Simulation summary

TaSn₂TiS₈, point defect V_S× (next to 2 Sn and 1 Ti) in a sheet, 36-atom cell by r2SCAN -> out-of-plane distance between the outermost atoms 3.215 Å, average outward relaxation of the first-neighbor shell around the defect 0.036 Å, max. displacement of host atoms 0.468 Å
TeSe₂O₆ (P2₁/c) by r2SCAN -> avg. distance from Te to its 6 NNs 2.157 Å
MgSc3In2 (P4/mmm), (110) surface, 7.5 Å film by SCAN+rVV10 -> mean density of states in a window of roughly ±0.2 eV centred on EF 1.205 states/eV per atom
Ag₂RhMg₃ (P-3m1), (10-10) slab, 11.8 Å film by HSE06 -> vacuum work function 3.68 eV
VScLaAsO₈ (I-4m2) by TPSS -> cell volume per atom 13.7 Å^3/atom
Mn₂CdBr₆, point defect V_Cd× in a sheet, 36-atom cell by r2SCAN -> vacuum work function 6.43 eV
Cu₇Ag (P4/mmm), (110) slab, 9.2 Å film by HSE03 -> mean density of states in a window of roughly ±0.2 eV centred on EF 0.228 states/eV per atom
Na₂SO₃ (P-3), point defect Oᵢ×, 36-atom cell by LDA -> theoretical largest spacing between adjacent energy levels near the Fermi level 4.992 eV, theoretical HOMO-LUMO gap 4.992 eV
Au2Pd3Sn2 (C2/m) by HSE12s -> mean density of states in a window of roughly ±0.4 eV centred on EF 0.296 states/eV per atom
Zr₄CN₃ (P-3m1), (10-10) slab, 13.8 Å film by HSE12 -> vacuum work function 3.10 eV
Al₂CuNi₃ (P4/mmm) by LDA (remark: doubtful: it includes the strain energy of another functional's geometry) -> E_f -0.49 eV per atom
Ca3Mg2In2 (Immm), (100) surface, 9.3 Å film by HSE06 -> vacuum work function 2.76 eV